crystal & space group & system & method & remark & result \\
\hline
Pb$_2$STe & R$\bar{3}$m & neutral point defect Te$_{Pb}$, vs. pure elements, 28 atoms/cell & DFT-LDA & doubtful: it includes the strain energy of another functional's geometry & formation energy E$_f$ 2.01 eV \\
Ge$_3$Si$_3$N$_8$ & P$\bar{6}$ & neutral point defect Ge$_{Si}$, vs. pure elements, 28 atoms/cell & DFT-LDA & doubtful: it includes the strain energy of another functional's geometry & formation energy E$_f$ 2.51 eV \\
1T-hafnium disulfide & P$\bar{3}$m1 & point defect I$_{S}$, -3% (0001) epitaxial strain, dopant fraction 1/18 & PBE+D3(BJ) & - & a-axis lattice constant 3.497 angstrom; lattice constant c 6.002 angstrom; avg. dopant–NN distance (3 neighbors) 2.889 angstrom; change in average atomic volume 3.118 % \\
MgHg$_2$Te$_3$ (100) surface & I$\bar{4}$m2 & film 9.2 angstroms in thickness & HSE06@PBE & - & E$_{vac}$ − E$_{CBM}$ 3.94 eV \\
Cs$_2$I$_6$Pd & I4/mmm, tetragonal & - & r2SCAN meta-GGA & - & volume 42.6 Å^3/atom \\
SnSSe & P21/m & sheet, 2 layers & PBE+D3(BJ) & - & cleavage energy 0.35 J/m^2 \\
K4HgAsP & R3m & - & PET-MAD-S 1.6 (machine-learned potential) & - & volume 36.8 Å^3/atom \\
MgZnSiO$_4$ & Imma & point defect In$_{Si}$, sublattice concentration 1/8 & optB86b-vdW & doubtful: it includes the strain energy of another functional's geometry & ΔE$_{sub}$ 4.41 eV \\